| compound | system | functional | remark | result |
|---|---|---|---|---|
| H-terminated Si(111) (apart from the reaction site) | band of the scissor of SiH2 bonded to Cl and Si (one mode per cell) at the reacting site after the step SiH2Cl2(g) → SiH2Cl* + Cl* (at two neighbouring top atoms (bare Si and bare Si)), slab model with a cell area of 1.2 nm² | GGA-PBEsol | not checked against measurements; the product may have lower forms; rough, from few k-points | IR intensity per cell summed over both in-plane directions 74 km/mol |
| alpha-cristobalite SiO2 (101) surface carrying 4.9 × 10¹⁴ single silanols/cm² | band of the bend of OH bonded to Si (mixed with the Si-O stretch of OH bonded to Si; motion of the slab's own bonds; one mode per cell) at the reacting site before the step O-H* + Ir(EtCp)(cod) → O-Ir(cod)* + EtCpH (cod = 1,5-cyclooctadiene), slab model with a cell area of 1.6 nm² | GGA-PBEsol | not checked against measurements | infrared intensity per cell for polarization perpendicular to the surface 11 km/mol |
| bare InP(110) | band of the symmetric N-C stretch of CH3 bonded to N (one mode per cell) at the reacting site after the step SiMe3(NMe2) → SiMe3* + NMe2*, slab model with a cell area of 1.5 nm² | GGA-PBEsol | not checked against measurements; the product may have lower forms | infrared intensity per cell for polarization perpendicular to the surface 13 km/mol |
| GaN(10-10) surface with each top-layer Ga capped by one NH2 and each top-layer N by one H | band of the bend of NH bonded to Ga and Si (the higher in wavenumber of 2 such; one mode per cell) at the reacting site after the step N-H* + SiMe3(NMe2) → N-SiMe3* + HNMe2, slab model with a cell area of 1.0 nm² | r²SCAN+rVV10 | not checked against measurements; the product may have lower forms | infrared intensity per cell for polarization perpendicular to the surface 33 km/mol |
| (0001)-oriented β-Si3N4 with 6.0 NH2 and 6.0 NH surface species per nm² | band of the bend of SiH bonded to two Cl and N (mixed with the bend of NH bonded to two Si; the higher in wavenumber of 2 such; one mode per cell) at the reacting site after the step N-H* + SiHCl3 → N-SiHCl2* + HCl, slab model with a cell area of 1.5 nm² | GGA-PBEsol | not checked against measurements; the product may have lower forms; rough, from few k-points | IR intensity per cell summed over both in-plane directions 46 km/mol |
| m-HfO2(-111) surface without adsorbates | band of the symmetric Si-C stretch of CH3 bonded to Si (one mode per cell) at the reacting site after the step SiMe2(NMe2)2 → SiMe2(NMe2)* + NMe2*, slab model with a cell area of 1.3 nm² | r²SCAN+rVV10 | not checked against measurements; the product may have lower forms | infrared intensity per cell for polarization perpendicular to the surface 1.4 km/mol |
| pristine Ru(0001) | band of the skeletal bend at O bonded to Al, C and Ru (mixed with the rock of CH3 bonded to C; the higher in wavenumber of 2 such; one mode per cell) at the reacting site after the step AlMe2(OiPr) → AlMe(OiPr)* + Me*, slab model with a cell area of 1.0 nm² | GGA-PBEsol | not checked against measurements; the product may have lower forms | infrared intensity per cell for polarization perpendicular to the surface 1.9 km/mol |